Simulation summary

Task: estimate the optB88-vdW result for a neutral Au vacancy (6-fold site) in SrPdAu4 (P-6m2) (36-atom cell, from the pure elements) (remark: doubtful: it includes the strain energy of another functional's geometry).
Answer: formation enthalpy 0.55 eV

Task: estimate the r²SCAN+SOC result for Ca2Ag (1 1 0) (#62) (7.1-Å-thick slab).
Answer: average DOS within approximately ±0.2 eV of the Fermi level 0.816 states/eV per atom

Q: What does DFT (PBEsol) give for a neutral Ca monovacancy in CaLaCo4P4 (#123) (cell size N_atoms = 40)?
A: The average DOS within approximately ±0.4 eV of the Fermi level is 0.732 states/eV per atom, the spin polarization near the Fermi level is 13.96 %, the total magnetic moment per cell is 7.342 μ_B and the maximum spin magnetic moment on a single atom is 0.470 μ_B.

Task: estimate the HSE06 hybrid DFT result for Ag4SnSe5 (0 0 1) (#87) (8.2-Å-thick slab).
Answer: vacuum work function 5.29 eV

Task: estimate the HSE06+D3 result for HfS2Br2 (#12).
Answer: lattice parameter along the a axis 6.694 angstrom, lattice parameter b 11.95 angstrom, cell parameter along the c axis 7.130 angstrom, D_calc 5.012 g/cm^3, average distance from each atom to its closest neighbor 2.404 angstrom and interaxial angle β in the conventional cell 110.8 deg

Task: estimate the HISS result for Sb substituting for Bi in Pt5GaBi (P4/mmm) (1 in 4).
Answer: average DOS within approximately ±0.4 eV of the Fermi level 0.178 states/eV per atom

Q: What does DFT (PBEsol) give for CoPtNi2Si5 (11-20) (#156) (5.6-Å-thick slab)?
A: The vacuum work function is 4.83 eV.

Task: estimate the HSE06 hybrid DFT result for ordered LaIn0.5Ga0.5 (1 1 0) (#123) (10.7-Å-thick slab).
Answer: vacuum work function 2.92 eV

Task: estimate the r2SCAN meta-GGA result for the (100) surface of V8N (P42/mnm) (12.9 Å film).
Answer: vacuum work function 4.77 eV

Task: estimate the optB88-vdW result for a neutral native Sn interstitial in MgTl2SnTe4 (#121) (cell size N_atoms = 32).
Answer: theoretical highest occupied to lowest unoccupied eigenvalue gap 0.109 eV

Task: estimate the r²SCAN+D3(BJ)-ATM result for Engel's salt (KMgH9C2O10).
Answer: theoretical largest energy gap near the Fermi level 5.878 eV and theoretical highest occupied to lowest unoccupied eigenvalue gap 5.878 eV

Task: estimate the DFT (PBEsol) result for ordered In0.5Ga0.5AlBSb3 (#5).
Answer: modulus of rigidity (Hill average) 31.51 GPa, Hill Young's modulus E_H 80.65 GPa, highest Γ-point phonon frequency of the simulation cell 485.2 cm-1, enthalpy of mixing ΔH_mix from the Imm2 end members InAlBSb3 and GaAlBSb3 3.732 meV per atom, ν_H 0.280 and empirically estimated Vickers hardness 4.757 GPa

Q: What does r2SCAN meta-GGA give for NbRu2Fe (1 1 0) (#123) (8.8-Å-thick slab)?
A: The average DOS within approximately ±0.2 eV of the Fermi level is 0.716 states/eV per atom, the spin polarization near the Fermi level is -5.77 % and the maximum spin magnetic moment on a single atom is 3.412 μ_B.

Task: estimate the r²SCAN+rVV10 result for NbCo4Ag (#216).
Answer: average DOS within approximately ±0.4 eV of the Fermi level 0.973 states/eV per atom, spin polarization near the Fermi level -49.52 % and maximum spin magnetic moment on a single atom 1.758 μ_B

Q: What does HSE06 hybrid DFT give for ordered In0.125Ga0.375Al0.5As (#5)?
A: The theoretical band gap E_g is 1.68 eV.

Q: What does BEEF-vdW give for ordered Ba0.25Sr0.75S (#123)?
A: The harmonic mean of the directional hole effective masses is 0.584 m_0.